First-principles data

Q: What does MACE-MPA-0 (machine-learned potential) give for the point defect Ge_i^× in Ca3In4Ge2 in P31m, No. 157 (27-atom cell, μi = μi(pure element))?
A: The ΔEf is 1.5 eV.

Q: What does r²SCAN give for the point defect V_Mg^× (site 1 of 2) in MgZnSiO4 in C2/m, No. 12 (periodic cell with 28 atoms)?
A: The total spin magnetic moment of the cell is 2 Bohr magnetons and the maximum local spin moment is 0.208 Bohr magnetons.

Q: What does HSE06 give for Mo2VSe6 in Cm?
A: The magnetic moment per atom is 0.1 Bohr magnetons per atom.

Task: estimate the HSE06 result for the (001) surface of ordered Cs0.2Rb0.8I in Immm, No. 71 (film thickness 13.0 Å).
Answer: electron affinity (EA) 1.5 eV

Q: What does HSE06 give for the (101) surface of Nb8Ru in I4/mmm, No. 139 (film thickness 6.1 Å) (remark: doubtful: it includes the strain energy of another functional's geometry)?
A: The E_surf is 2.8 J/m^2.

Q: What does HSE06 give for a (100) surface slab of YFe4Ge2 (thickness ≈ 7 Å, Si substituted for the outermost Ge)?
A: The density of electronic states g(E) within roughly 0.2 eV on either side of the Fermi level is 0.433 states/eV per atom, the electron spin polarization in an energy window around EF is 8.27 % and the maximum local spin moment is 2.994 Bohr magnetons.

Q: What does HSE03 give for a neutral Ti vacancy (11-fold site) in Ti5Ge3 in Fmmm (32-atom cell)?
A: The density of electronic states g(E) within roughly 0.4 eV on either side of the Fermi level is 0.809 states/eV per atom.

Task: estimate the r²SCAN result for the (110) surface of CoPt8 in I4/mmm, No. 139 (film thickness 5.8 Å).
Answer: average distance from each atom to its closest neighbor 2.671 Å, slab thickness between the outermost nuclei 3.727 Å and shortest interatomic distance d_min 2.669 Å

Task: estimate the PBEsol result for a 2D sheet of ScSe2.
Answer: ionisation energy 6.0 eV

Q: What does r²SCAN give for the (100) surface of CoCu2Al4 in C2/m, No. 12 (film thickness 12.5 Å)?
A: The workfunction is 4.2 eV.

Q: What does SCAN+rVV10 give for ordered Na0.75Li0.25TiIrSn in P-43m, No. 215 (remark: doubtful: it includes the strain energy of another functional's geometry)?
A: The heat of formation is -0.6 eV atom⁻¹.

Task: estimate the r²SCAN result for InGa4PAs4 in Imm2.
Answer: calculated band gap Eg 0.8 eV

Q: What does r²SCAN give for the point defect V_Ag^× in Ba2AgO6I in R-3, No. 148 (40-atom cell, μi = μi(pure element))?
A: The ΔEf is 0.7 eV.

Q: What does EV93 give for the (001) surface of Ni2B in Pnma (9.3 Å film)?
A: The density of electronic states g(E) within roughly 0.2 eV on either side of the Fermi level is 0.577 states/eV per atom.

Task: estimate the HSE06 result for Au6In2Sn in C2/m, No. 12.
Answer: density of electronic states g(E) within roughly 0.2 eV on either side of the Fermi level 0.254 states/eV per atom

Task: estimate the PET-OMat-S (machine-learned potential) result for Ti5Ru4Zn in P4/mmm, No. 123.
Answer: bulk modulus K 179 GPa

Task: estimate the r2SCAN+D3(BJ) result for the point defect In_Sn in Ga2SnI6 in R3, No. 146 (site fraction 1/4).
Answer: lattice constant a 7.370 Å, c-axis lattice parameter 23.18 Å, ⟨dNN⟩ (dopant site, 6-fold coordination) 3.190 Å and lattice volume change on a per-atom basis -0.462 %

Task: estimate the AM05 result for the (100) surface of Ca2AgCu2 in C2/c, No. 15 (film thickness 14.2 Å).
Answer: density of electronic states g(E) within roughly 0.2 eV on either side of the Fermi level 0.476 states/eV per atom

Q: What does GLLB-SC give for ordered Mg0.5Cd0.5Te0.75S0.25 in Cm, No. 8?
A: The effective mass of electrons is 0.20 mₑ.

Q: What does DD-r2SCANH give for the point defect V_Rb^× (site 1 of 2) in Rb2KTlBr4 in P2/m, No. 10 (periodic cell with 32 atoms)?
A: The calculated widest gap in the density of states around EF is 4.079 eV, the total spin magnetic moment of the cell is 1 Bohr magnetons and the maximum local spin moment is 0.148 Bohr magnetons.

Task: estimate the BEEF-vdW result for the (001) surface of ThPo2Br2 in C2/m, No. 12 (film thickness 13.5 Å) (remark: doubtful: it includes the strain energy of another functional's geometry).
Answer: E_surf 0.1 J/m^2

Task: estimate the WC result for the (100) surface of Pt2NiZn in I4/mmm, No. 139 (film thickness 3.9 Å) (remark: doubtful: it includes the strain energy of another functional's geometry).
Answer: E_surf 2.0 J/m^2

Task: estimate the HSE06 result for the (001) surface of VTaO4 in P21/c, No. 14 (film thickness 10.0 Å).
Answer: average distance from each atom to its closest neighbor 1.910 Å, slab thickness between the outermost nuclei 9.200 Å and shortest interatomic distance d_min 1.849 Å

Task: estimate the WC result for MnAu2Al in P4/mmm, No. 123 (remark: not the ground state).
Answer: density of electronic states g(E) within roughly 0.4 eV on either side of the Fermi level 0.486 states/eV per atom, electron spin polarization in an energy window around EF -35.30 % and maximum local spin moment 3.881 Bohr magnetons